{"compound": "Nb6Cr", "space_group": "C2/m", "system": "+1% uniaxial strain along [100], other dimensions held", "method": "DFT-r2SCAN", "remark": "without LO-TO splitting", "top zone-centre optical mode [1/cm]": 226}
{"compound": "orthorhombic CoNiB₂", "space_group": "Pmn2₁, No. 31", "method": "DFT-r2SCAN", "lattice constant a [Å]": 2.968, "lattice constant b [Å]": 5.383, "unit-cell edge length c [Å]": 3.879, "ρ_calc [g/cm³]": 7.463, "average nearest-neighbor distance [Å]": 1.943}
{"compound": "monoclinic CdInGaSe₂Te₂", "space_group": "C2, No. 5", "method": "DFT-HSE06", "harmonic mean of the directional hole effective masses [m_0]": 0.303, "ΔH_mix relative to CdGa₂Se₂Te₂ (C2) and CdIn₂Se₂Te₂ (C2) [meV per atom]": -1.521}
{"compound": "tetragonal CsKH₂Br₄", "space_group": "I422, No. 97", "method": "DFT-PBEsol", "c33 [GPa]": 15.56, "c44 [GPa]": 4.30, "Poisson's ratio (Hill)": 0.360}